Q: What does HSE06 hybrid DFT give for La2VN3 [Immm]?
A: The calculated band gap is 0.30 eV.

Task: estimate the HSE06 hybrid DFT result for Rb3SnS3 [C2/m].
Answer: calculated band gap 3.11 eV

Task: estimate the HSE06 hybrid DFT result for WICl3 [C2/c].
Answer: calculated band gap 1.13 eV

Task: estimate the r2SCAN+rVV10 result for La2MgBi5 [Cmmm].
Answer: calculated band gap 0.00 eV